Formula; Symmetry; Method; Calculated excess of the least direct gap over the band gap by DD-RSH-CAM [eV]
LiNb₁₃O₃₃; C2/m; DD-RSH-CAM with spin-orbit coupling; 0.50